Calculated properties

NiAl3 in Pnma, cementite-type structure, axes c < a < b, in shear on (010) along [001], other stresses relaxed
functional: r²SCAN
stiffness of the softest long-wavelength acoustic mode at a shear strain of 14%: 23.8 GPa

aqueous cleavage of the Si-O bond of Si(OH)2-O in the ring Si(OH)2O(SiH2O)3 (a cluster model of SiO2) by HF with HCl, 1 M pre-complexed etchant, +3 explicit H2O, associative route
functional: ωB97M-V/C-PCM//B3LYP-D4
remark: this method missed its lab check
Gibbs energy ΔG of the post-reactive complex relative to the reactants at infinite separation (25 °C): 8.1 kJ/mol

W(110)/a-HfO$_2$/W(110) stack with 6.2 extra O atoms per nm², O atom (bonded to 2 Hf at 2.10 to 2.25 Å and 2 W at 2.14 to 2.28 Å; 2.9 Å from the defect's centre; 1.7 Å into the amorphous HfO2 from the electrode's outer plane) at interstitial H (1.2 Å outside the electrode's outer plane) in a stack
functional: LAK ΔSCF on r2SCAN geometries
remark: atoms' shifts narrowly missed their lab check; one small model of the interface; the stack has a lower, rebuilt form; the oxide's binding energies are probably too high
O 1s XPS peak position in binding energy (E$_F$ = 0, calibrated to one measured peak): 530.92 eV

gaseous GaF(OH), name: fluoro(hydroxo)gallium
functional: binary-encounter-Bethe (BEB) theory on G0W0 levels//ωB97X-D3(BJ)
remark: not checked against measurements
total ionisation cross section σ$_{ion}$ for 70 eV electrons: 6.08 Å²
total ionisation cross section σ$_{ion}$ for 100 eV electrons: 6.31 Å²
total ionisation cross section σ$_{ion}$ for 200 eV electrons: 5.65 Å²
total ionisation cross section σ$_{ion}$ for 500 eV electrons: 3.78 Å²
total ionisation cross section σ$_{ion}$ for 1000 eV electrons: 2.46 Å²

gaseous Cu(nacnac)(PF3), name: (N,N'-dimethyl-2,4-pentanediiminato)(trifluorophosphine)copper
functional: PBE0-D3(BJ)//ωB97X-D3(BJ)
remark: not checked against measurements
IE_v: 6.79 eV
IP_ad: 6.64 eV
adiabatic electron affinity EA_ad: 0.12 eV
vertical electron detachment energy of the anion: 2.69 eV

Al$_2$O$_3$ on InGaZn$_4$O$_7$ (both amorphous), model's 7 O atoms bonded to two Al and one Zn in the amorphous Al2O3 in a stack
functional: PBEsol on HSE06 geometries
remark: atoms' shifts narrowly missed their lab check; one small model of the interface
mean initial-state ΔBE(O 1s) relative to the a-Al$_2$O$_3$ interior average: 0.26 eV
minimum initial-state O 1s core-level shift relative to the mean line inside the amorphous Al$_2$O$_3$: -0.20 eV
highest initial-state O 1s binding energy shift with respect to the average inside the a-Al$_2$O$_3$: 0.68 eV

amorphous Ga-Zn-O with Ga:Zn = 1:5, Zn atom (bonded to 4 O; 4.00 Å from the defect) at an O vacancy holding two H (charge 0; as two H on metals; the missing O was bonded to 1 Ga and 3 Zn; nearest metals Zn at 1.6 Å, Ga at 2.0 Å, Zn at 2.2 Å, Zn at 2.3 Å and Ga at 3.3 Å)
functional: r²SCAN
remark: not checked against measurements; a learned potential made the glass; with the core hole its sign may differ
initial-state ΔBE(Zn 1s) vs. the Zn mean in the defect-free film: -0.40 eV
initial-state ΔBE(Zn 1s) vs. the same atom without the defect: 0.01 eV

Bi on W's site in amorphous W36Si14N50, mean over sites
functional: RPBE on r2SCAN geometries
remark: not checked against measurements; a learned potential made the glass
substitutional energy with respect to bulk bismuth and bulk tungsten: 2.56 eV

wz-GaN with a cation-site Lu concentration of 33.3%, (0001) film, +1% biaxial strain, Ga$_{32}$Lu$_{16}$N$_{48}$ SQS cell, homogeneous polarization switching via the h-BN-like structure
functional: r2SCAN+rVV10
transition-state volume per cation: 24.49 Å3
axial ratio c/a of the saddle-point configuration: 1.450
theoretical E$_g$ (at the transition state): 1.8 eV

hydrogenated amorphous carbon (a-C:H) with 36% H (modelled as C96H54), reaction C-C + HBr → C-Br + H-C of one molecule with one C-C bond, at one 1.55 Å bond picked for a low product, with the attacked C bonded to 1 H and 2 C, and the leaving C to 1 H and 3 C at angles of 103°, 114° and 117° to the bond
functional: r2SCAN+rVV10
remark: the glass is a bond-switching model; the molecule splits at another bond first
ZPVE contribution to the reaction energy ΔE$_r$ (w.r.t. the gas-phase reactant and guest-free glass): 0.15 eV

a-HfO$_2$ functionalized with OH at 6.7 groups/nm², surface Hf atom (bonded to 6 O, and to O of the adsorbate; 3.0 Å below the adsorbate-free surface's top heavy atom) beside the adsorbed product of the step O-H* + Ti(OiPr)4 → O-Ti(OiPr)3* + iPrOH, surface coverage 0.84 nm⁻²
functional: r2SCAN+rVV10
remark: one small patch, and a learned potential made the glass; the product may have lower forms
Hf-O bond length (min): 2.06 angstrom
longest Hf–O bond: 2.26 angstrom
r(Hf_surf–O_ads): 2.16 angstrom

Y-doped layered hexagonal AlN (8.33% of cation sites, layers held flat), film constrained in plane to the (0001) net of the wurtzite phase, equibiaxial strain 0%, alloy modeled by one Al$_{44}$Y$_4$N$_{48}$ SQS
functional: r2SCAN+rVV10
remark: not checked against measurements
energy relative to the wurtzite film: 408.0 meV per formula unit

amorphous In-Zn-O with In:Zn = 1:2, Zn atom (bonded to 5 O at 1.89 to 2.25 Å), quenched sample no. 4, free of defects
functional: HSE06 on r2SCAN geometries
remark: such values missed their lab check; a learned potential made the glass
C_Q(⁶⁷Zn): -33.0 MHz

bixbyite-phase In$_2$O$_3$(111) after hydroxylation, with 3.4 OH/nm² in bridging positions, surface O atom (bonded to 3 In, and to In of the adsorbate; 0.4 Å below the adsorbate-free surface's top heavy atom) beside the adsorbed product of the step O-H* + InMe3 → O-InMe2* + CH4, surface coverage 0.56 nm⁻²
functional: r2SCAN on r2SCAN+rVV10 geometries
remark: the product may have lower forms
Bader atomic charge q(O) in the electronic ground state: -1.29 e
atoms-in-molecules (AIM) charge on O with the core vacancy present and its charge counted: -0.82 e

amorphous In-Zn-O with In:Zn = 1:5, In atom (bonded to 6 O; 2.76 Å from the defect) at interstitial H (charge +1; as a hydroxyl; nearest metals Zn at 2.2 Å, Zn at 2.4 Å, Zn at 2.6 Å, Zn at 2.7 Å and In at 2.8 Å)
functional: r²SCAN
remark: not checked against measurements; a learned potential made the glass; without the cell's charged background, about 0.2 eV higher per unit of positive charge; with the core hole its sign may differ
initial-state ΔBE(In 1s) vs. the In mean in the defect-free film: -0.24 eV
initial-state ΔBE(In 1s) vs. the same atom without the defect: -0.12 eV

bulk solid SnF$_4$ in I4/mmm, etch reaction SnF4(s) + 4 CH3SH(g) → Sn(SCH3)4(g) + 4 HF(g)
functional: rev-vdW-DF2//r2SCAN+rVV10
remark: only r2SCAN+rVV10 has a lab check's verdict
overall reaction energy per atom removed: 0.74 eV